## Ti3W4C5 (R-3m)
r2SCAN results
bulk modulus: 306 GPa

## NaMn2FeO4 (Pmn21)
r²SCAN+U results
largest atomic moment: 3.99 μB
magnetisation: 0.55 T
lead of parallel spins over the best other order: -197 meV per magnetic atom

## VAs2O4 (P42/mbc)
r²SCAN+U results
net magnetic moment: 0.0 μB per atom

## K4LiSn2N3 (P212121)
r2SCAN results
density: 2.67 g/cm³
energy above competing phases: 37 meV/atom
cohesive energy: 2.84 eV/atom

## BaCdInBi2 (R-3m), (10-17) face
r²SCAN+rVV10 results
ionization potential: 3.9 eV

## Y2CuMnO5 (Pmn21)
r²SCAN+U results
shear modulus: 44 GPa
Young's modulus: 120 GPa

## Ir3Pt2P2 (C2/c)
r²SCAN+rVV10 results
net magnetic moment: 0.0 μB per atom

## Mo4O5 (I41/amd), (110) face
r2SCAN results
work function: 4.3 eV

## BaZrNbSe5 (P-6)
r2SCAN results
formation energy: -1.3 eV per atom

## Sr3MgO4 (Pmmm)
r²SCAN+U results
formation energy: -2.9 eV per atom

## Mn2Fe3Ga (P-3m1)
r2SCAN results
net magnetic moment: 0.0 μB per atom

## LiTi(CN2)2 (R-3m)
r2SCAN results
remark: the magnetic order is undecided
net magnetic moment: 0.1 μB per atom